Crystal & Space group & Method & E$_{form}$ [eV/atom] & observed \\
\hline
hexagonal Co$_{3}$GaGe$_{2}$ & P6/mmm & DFT-r2SCAN & -0.12 & - \\
triclinic Ti$_{14}$Sn$_{4}$TaMoO$_{40}$ & P$\bar{1}$ & DFT-r2SCAN & -2.93 & - \\
monoclinic Ba$_{4}$Zr$_{4}$Al$_{14}$Te & P2/m & DFT-PBEsol & -0.43 & - \\
Mg2CdTe3 & Cc & HSEsol & -0.86 & - \\
trigonal Mg$_{2}$Al$_{2}$Ge$_{2}$O$_{9}$ & P$\bar{3}$c1 & DFT-r2SCAN & -2.61 & - \\
orthorhombic Cu$_{5}$In$_{2}$Al$_{3}$O$_{10}$ & Cmcm & DFT-HSE06 & -1.75 & - \\
tetragonal Ba$_{3}$CuScZrO$_{7}$ & P4/nmm & DFT-r2SCAN & -3.10 & - \\
monoclinic HfTi$_{3}$O$_{8}$ & Cm & r2SCAN+rVV10 & -3.44 & - \\
orthorhombic Ca$_{15}$Eu(O$_{2}$)$_{16}$ & Amm2 & DFT-r2SCAN & -2.08 & - \\
monoclinic Bi$_{2}$In$_{4}$S$_{9}$ & P2$_{1}$/m & r2SCAN+rVV10 & -0.67 & - \\
cubic PtInSn & F$\bar{4}$3m & r2SCAN+rVV10 & -0.56 & - \\
monoclinic Ca$_{4}$CdO$_{5}$ & C2/m & DFT-r2SCAN & -2.35 & - \\
tetragonal Ac$_{4}$Al$_{3}$CrO$_{12}$ & P4/mmm & DFT-r2SCAN & -3.49 & - \\
Cu12Si & Im-3 & DFT-r2SCAN & 0.05 & - \\
orthorhombic AgHg$_{3}$ & Cmcm & revTPSS & 0.05 & - \\
monazite-type BiPO$_{4}$ & P2$_{1}$/c & DFT-r2SCAN & -2.09 & formation enthalpy = -1173 kJ/mol (monoclinic) \\
Sr12Al14O33 & I-4 & DFT-r2SCAN & -3.26 & - \\
orthorhombic CsSc$_{3}$HfGeN$_{3}$ & Cmcm & DFT-r2SCAN & -1.50 & - \\
rhombohedral Na$_{3}$Zn$_{4}$InF$_{12}$ & R3 & r2SCAN+rVV10 & -2.66 & - \\
trigonal GaAl$_{3}$Te$_{4}$ & P3m1 & r2SCAN+rVV10 & -0.44 & - \\
InGa3As4 & I-42m & HSE06+D3 & -0.38 & - \\
Sm4Re3Al5 & C2221 & DFT-r2SCAN & -0.39 & - \\
tetragonal LaScSb & I4/mmm & DFT-r2SCAN & -1.04 & - \\
rhombohedral Ba$_{3}$As$_{2}$S$_{6}$ & R3c & optB86b-vdW & -1.39 & - \\